First-principles data

When magnesium fluoroborate (Mg(BF4)2) in No. 12 is calculated with r2SCAN+rVV10, the average self-force constant of Mg is 187 N/m, the average self-force constant of B is 593 N/m and the average self-force constant of F is 236 N/m.